Computed values

We ran r²SCAN on LuCuO3 (Pnma) and found that its lattice constant a is 6.122 Å, its lattice constant b is 6.879 Å and its lattice constant c is 5.133 Å.
We ran r²SCAN+D3(BJ) on a two-dimensional structure of InBi3Sb2Te9 (Cm) (2 ML) and found that its hole mass (harmonic mean over directions) is 1.113 m_e.
We ran GGA-PBEsol on SnGa2ZnSr (Imm2) and found that its lowest optical phonon at the zone centre (negative if imaginary) is 41.92 cm⁻¹.
We ran GGA-PBEsol on a neutral Au vacancy in Mn2AuN (R-3m) (28-atom cell, from the pure elements) and found that its formation energy is 1.6 eV.
When Al5PtNiCo2Ru (Amm2) is calculated with PBEsol+DMFT, the theoretical band gap is 0.0 eV.
When the (10-10) AuIr2La3Mg3 surface (P-62m) (19.6 Å thick film) is calculated with SOGGA, the work function is 2.4 eV.
When a Ge-for-In substitution in InY4S2 (P21/m) (site fraction 1/4) is calculated with r²SCAN, the substitution energy is -0.5 eV.
When MnK6Te4 (P63mc) is calculated with r²SCAN, the largest spin moment on one atom is 4.520 μB.